First-principles data

[TPSS] NbTaN2 (space group C2) (remark: doubtful: it includes the strain energy of another functional's geometry): ΔE vs. Imm2 order = -2.772 meV/atom